First-principles data

According to DFT (PBEsol), monoclinic BiSbSiO₅ (Cm, No. 8) has a static dielectric constant κ of 38.3. At the DFT (PBEsol) level, rhombohedral NaScPb₂O₆ (sodium scandium lead oxide) (R3, No. 146) (-0.5% (10-10) biaxial strain) shows a theoretical smallest direct gap of 1.141 eV.